| formula | case | theory | remark | result |
|---|---|---|---|---|
| the gas-phase reaction SiH3Cl + H2O → SiH3(OH) + HCl | - | r2SCAN-D4//PBE0-D3(BJ) | - | heat of reaction at 298 K (ΔH, negative if exothermic) 5.8 kJ/mol |
| gas-phase protolysis WH2Cp2 + HCl → WHCp2Cl + H2 | - | ωB97M-V//ωB97X-D3(BJ) | this method missed its lab check on transition metals' reaction enthalpies | heat of reaction ΔH at 298 K -53.7 kJ/mol; reaction Gibbs energy Δ_rG at 100 °C and 1 bar -45.2 kJ/mol; reaction Gibbs energy Δ_rG at 200 °C and 1 bar -43.0 kJ/mol; reaction Gibbs energy Δ_rG at 300 °C and 1 bar -41.1 kJ/mol; reaction Gibbs energy Δ_rG at 400 °C and 1 bar -39.3 kJ/mol |
| the gas-phase reaction MoO2Cl2 → MoOCl2 + O | - | RPBE//PBE0-D3(BJ) | not checked against measurements | ΔH_rxn at 298 K 623.9 kJ/mol |
| gas-phase reaction of CoCl2 with HCl giving the oxidative-addition product CoHCl3 | - | r2SCAN-D4//ωB97X-D3(BJ) | the same calculation in ωB97M-V missed its lab check on transition metals' reaction enthalpies; spin-contaminated; a species has a lower, rearranged form | heat of reaction ΔH at 298 K 95.7 kJ/mol |
| the gas-phase reaction Ga(NEt2) → GaH + EtN=CHMe | - | ωB97M-V//PBE0-D3(BJ) | not checked against measurements | heat of reaction at 298 K (ΔH, negative if exothermic) 151.3 kJ/mol; free energy change ΔG for the reaction at 298 K, 1 bar 103 kJ/mol; free energy change ΔG for the reaction at 500 K, 1 bar 70 kJ/mol; free energy change ΔG for the reaction at 700 K, 1 bar 36 kJ/mol |
| the gas-phase reaction RuCp2 + Si(NH2)4 → Ru(NH2)Cp + Si(NH2)3(cyclo[CHCHCHCHCH]) | second reactant: a molecular model of an amino group; surface modeled: silicon nitride | PBE0-D3(BJ)//ωB97X-D3(BJ) | not checked against measurements | heat of reaction ΔH at 298 K 340.3 kJ/mol |
| the gas-phase reaction Hf(NEtMe)4 + H2O → Hf(NEtMe)3(OH) + HNEtMe | - | r2SCAN-D4//PBE0-D3(BJ) | not checked against measurements | heat of reaction at 298 K (ΔH, negative if exothermic) -69.2 kJ/mol |
| gas-phase reaction Si(NMe2)3(OEt) → SiH(NMe2)3 + MeCHO | - | r2SCAN-D4//PBE0-D3(BJ) | not checked against measurements | heat of reaction at 298 K (ΔH, negative if exothermic) 183.3 kJ/mol |
| Si(CH3)4 + SiH4 → CH3Si(CH3)2SiH3 + CH4 (silylation, gas phase) | - | PBE0-D3(BJ)//ωB97X-D3(BJ) | not checked against measurements | heat of reaction ΔH at 298 K -4.7 kJ/mol |
| gas-phase reaction RuCp2 → RuCp + Cp | - | ωB97M-V//PBE0-D3(BJ) | not checked against measurements; unsure, as CCSD(T) disagrees | ΔH_rxn at 298 K 577.7 kJ/mol |
| gas-phase reaction Zn(NHMe)2 → ZnH(NHMe) + HN=CH2 | - | ωB97M(2)//PBE0-D3(BJ) | not checked against measurements | heat of reaction at 298 K (ΔH, negative if exothermic) 110.7 kJ/mol |
| gas-phase reaction HfI4 + N2H4 → Hf(NH2NH)I3 + HI | - | PW6B95-D3(BJ)//ωB97X-D3(BJ) | the same calculation in ωB97M-V missed its lab check on transition metals' reaction enthalpies | heat of reaction ΔH at 298 K 4.5 kJ/mol |
| gas-phase reaction CH3CH(CH3)NCHCHNH → CH3CHCH2 + NHCHCHNH | - | RPBE//PBE0-D3(BJ) | not checked against measurements | ΔH_rxn at 298 K 63.9 kJ/mol |
| gas-phase reaction Ru(C2H5)Cp(CO)2 + C6H5OH → Ru(OC6H5)(C2H5)(CO)2 + CpH | second reactant: a molecular model of a phenolic hydroxyl; surface modeled: an oxidised carbon mask, or a resist | PW6B95-D3(BJ)//ωB97X-D3(BJ) | not checked against measurements; the new group bends back onto the metal, which a surface may not allow | heat of reaction ΔH at 298 K 142.2 kJ/mol |
| gas-phase reaction Mo(CH2CHCH2)4 → Mo(CH2CHCH2)2(CH2CHCH) + CH3CHCH2 | - | PBE0-D3(BJ) | not checked against measurements | ΔH_rxn at 298 K 153.7 kJ/mol; ΔS at 298 K and 1 bar 240 J/(mol K) |
| gas-phase reaction MoOF4 + NH3 → MoOF3(NH2) + HF | - | PBE0-D3(BJ) | not checked against measurements | heat of reaction at 298 K (ΔH, negative if exothermic) 46.0 kJ/mol; reaction entropy change at 298 K, 1 bar 11 J/(mol K) |
| gas-phase reaction BiH2(NEt2) → BiH2(NHEt) + C2H4 | - | r2SCAN-D4//PBE0-D3(BJ) | not checked against measurements | heat of reaction at 298 K (ΔH, negative if exothermic) 76.1 kJ/mol |
| gas-phase reaction Zr(NMe2)3(NEt2) → Zr(NHEt)(NMe2)3 + C2H4 | - | ωB97M(2)//PBE0-D3(BJ) | not checked against measurements | heat of reaction at 298 K (ΔH, negative if exothermic) 85.8 kJ/mol |
| gas-phase formation of BCl(CH3)2 and SiH2ClCH3 from B(CH3)3 and SiH2Cl2 via ligand exchange | - | r2SCAN-D4//ωB97X-D3(BJ) | not checked against measurements | heat of reaction ΔH at 298 K -11.0 kJ/mol |
| gas-phase formation of PtHCl(CO)2 and AlH2Cl from PtCl2(CO)2 and AlH3 via ligand exchange | - | ωB97M-V//ωB97X-D3(BJ) | not checked against measurements | heat of reaction ΔH at 298 K -144.9 kJ/mol; reaction Gibbs energy Δ_rG at 100 °C and 1 bar -155.3 kJ/mol; reaction Gibbs energy Δ_rG at 200 °C and 1 bar -158.1 kJ/mol; reaction Gibbs energy Δ_rG at 300 °C and 1 bar -160.9 kJ/mol; reaction Gibbs energy Δ_rG at 400 °C and 1 bar -163.7 kJ/mol |
| gas-phase reaction Al(CH3CH(CH2)CH3)2(CH3) → Al(CH3CH(CH2)CH3)2 + CH3 | - | CCSD(T)//PBE0-D3(BJ) | not checked against measurements | ΔH_rxn at 298 K 343.4 kJ/mol |
| gas-phase reaction RuCpEt(CO)2 + HF → RuCpF(CO)2 + C2H6 | - | r2SCAN-D4//PBE0-D3(BJ) | not checked against measurements | heat of reaction at 298 K (ΔH, negative if exothermic) -20.2 kJ/mol |
| gas-phase reaction cyclo[C(CH3)(SiCl3)CHCHCHCH] → cyclo[C(SiCl3)CHCHCHCH] + CH3 | - | optB88-vdW//PBE0-D3(BJ) | not checked against measurements | ΔH_rxn at 298 K 286.6 kJ/mol |
| the gas-phase reaction Al(N(CH3)2)2(MeCp) → Al(cyclo[C(CH2)CHCHCHCH])(N(CH3)2) + HN(CH3)2 | - | r2SCAN+rVV10//PBE0-D3(BJ) | not checked against measurements | ΔH_rxn at 298 K 227.4 kJ/mol |